HSE06 predicts that Sr2LaAgF8 (I4/mmm) (on the lattice of Ca2LaAgF8) has a theoretical energy gap of 5.5 eV.

LAK gives orthorhombic PdAgO2 (#47) (-2% (001) biaxial strain) a volume of 14 Å3/atom.

r²SCAN gives monoclinic Ca4TeSF4 (#12) (at the lattice parameters of Ca4SeSF4) a mean nearest-neighbour (NN) spacing of 2.389 Å and a mean distance d_avg of the 6 nearest atoms from the Te site of 2.945 Å.

PBEsol predicts that Mg4VO5 (I4/m) (remark: not the ground state) has a B_0 of 166 GPa.

revTPSS predicts that Ca2PbCl6 (C2/m) has an average electron effective mass of 0.88 m0.

PBEsol gives tetragonal NiBiIn4 (#123) a ΔH_f of 0.0 eV/atom.

RPA@r²SCAN gives LiHfIrSn (F-43m) a ΔH_f of -0.8 eV/atom.

SevenNet-0 (machine-learned potential) gives orthorhombic RbKNa2SeS (#44) a volume of 29 Å3/atom.